Simulation summary

* vacuum-separated Hf₀.₅Zr₀.₅O₂ (111) slab containing 5 cation layers and constructed from the monoclinic structure (space group P21/c), alternately stacked Hf and Zr planes, 2 F replacing one O at a coverage of 1 substitution(s) per 49 Å² cell on each face: PBEsol on r2SCAN+rVV10 geometries (remark: not checked against measurements) specific surface energy (mean of both faces, relative to the crystal and free HF and H2O at 0 K) 0.6 J/m^2, total energy referenced to the monoclinic (P21/c) bulk crystal and isolated HF and H₂O at T = 0 K 193.7 meV per cation, energy of the exchange reaction between the bare film and HF, evolving H₂O, per O replaced by 2 F (negative if exothermic) -2.159 eV, absolute value of the vacuum-level discontinuity across the film 0.02 eV
* vacuum-separated HfO₂ (001) slab containing 8 cation layers and constructed from the monoclinic structure (space group P21/c), H₂O adsorbed on both faces, 2 per 26 Å² on each: r2SCAN+rVV10 (remark: this method missed its lab check) specific surface energy (mean of both faces, relative to the crystal and free H2O at 0 K) 0.0 J/m^2, binding energy per adsorbed H₂O relative to the pristine film (negative for favorable binding) -1.707 eV